Compound & Symmetry & System & Functional & Remark & Result \\
\hline
BaAs$_{3}$ & P2$_{1}$/c & - & HSEsol & - & calculated smallest direct gap 1.789 eV \\
Al$_{5}$P$_{4}$Sb & I-4 & (100) face, 4.4 Å slab & rev-vdW-DF2 & doubtful: it includes the strain energy of another functional's geometry & surface energy 1.24 J/m² \\
NiAl2 & - & (100) film, about 13 Å thick ({111} on the underlying cubic axes) & DFT-r2SCAN & - & calculated band gap 0.00 eV \\
Ga$_{2}$InN$_{2}$As & P3m1 & In$_{\mathrm{As}}^{0}$, 24-site supercell & SCAN & - & density of states within about 0.4 eV of the Fermi level 0.078 states/eV per atom \\
Na2HOBr & P21/m & (010) surface, 7.4 Å film & DFT-HSE06 & - & calculated smallest direct gap 5.107 eV \\
Mg$_{4}$STe$_{3}$ & Pmn2$_{1}$ & O$_{\mathrm{S}}$, 1 out of 4 & DFT-HSE06 & - & calculated widest gap near the Fermi level 2.677 eV; calculated gap between filled and empty levels 2.677 eV \\
Mg$_{2}$SeTe & R-3m & (11-20) face, 10.0 Å slab & DFT-PBEsol & - & surface energy 0.68 J/m² \\
In$_{5}$RuLa & P4/mmm & In$_{\mathrm{Ru}}^{0}$, 28-atom supercell, elemental reference states & PET-OMat-S (machine-learned potential) & - & defect formation energy 0.58 eV \\
NiBa$_{2}$SbO$_{6}$ & I4/mmm & - & DFT-HSE06 & - & density of states within about 0.4 eV of the Fermi level 0.136 states/eV per atom \\
RhTeS$_{2}$ & R-3m & - & DFT-PBEsol & - & density of states within about 0.2 eV of the Fermi level 0.307 states/eV per atom; mean Fermi velocity 6.090 10⁵ m/s \\
AlCu$_{2}$Pt & C2/m & - & DFT-PBEsol & - & energy of formation -0.42 eV per atom \\
SnZrHf & P4/nmm & (100) face, 10.2 Å slab & DFT-r2SCAN & - & surface energy 1.85 J/m² \\
Ga$_{8}$P$_{7}$As & P3m1 & - & DFT-HSE06 & - & calculated widest gap near the Fermi level 1.872 eV; calculated gap between filled and empty levels 1.872 eV \\
AlCuPt$_{2}$ & I4/mmm & (100) face, 9.9 Å slab & DFT (LDA) & - & work function 5.23 eV \\
Al$_{4}$In$_{2}$N$_{5}$As & P3m1 & Zn$_{\mathrm{In}}$ (site 1 of 2), 1 out of 6 & r2SCAN+SOC & - & substitution energy -0.96 eV \\
monoclinic HfTaS2Se2 & Cm, no. 8 & two-dimensional (2D) nanosheet, thickness 1 layer & r2SCAN+D3(BJ) & - & energy of formation -1.29 eV per atom \\